Calculated properties

Lu4Co2Sn5 (C2/m, no. 12) by DFT-r2SCAN -> electronic DOS in a window of about ±0.4 eV centered on the Fermi energy 0.541 states/eV per atom
MnFe7 (I4/mmm, no. 139), (100) face, 9.9 Å film by DFT-HSE06 (remark: doubtful) -> electron work function 4.85 eV
Ga2TeSe2 (P1) by DFT-r2SCAN -> formation energy from the elements -0.59 eV per atom
TiCoNi2 (P4/mmm, no. 123), Al_Co, 1 in 8 by DFT-PBEsol -> electronic DOS in a window of about ±0.4 eV centered on the Fermi energy 0.733 states/eV per atom, spin polarization near the Fermi level -12.22 %, cell spin magnetic moment 1.485 μ_B, highest spin magnetic moment among all atomic sites 0.294 μ_B
BaMg2Ag2Ga2 (R-3m, no. 166) by DFT-PBEsol -> electronic DOS in a window of about ±0.2 eV centered on the Fermi energy 0.555 states/eV per atom
CaCuBi (P4/nmm, no. 129), Sn_Bi, 1 in 8 by DFT-PBEsol -> electronic DOS in a window of about ±0.4 eV centered on the Fermi energy 0.189 states/eV per atom
CaPt3B (P-6m2, no. 187), Ga_B, 1 in 6 by DFT-HSE06 -> substitutional energy -0.19 eV
Zr3Ti2Pt3 (P6_3/mcm, no. 193), neutral Zr_Pt, 32-atom cell, from the pure elements by DFT-PBEsol -> defect formation energy 3.01 eV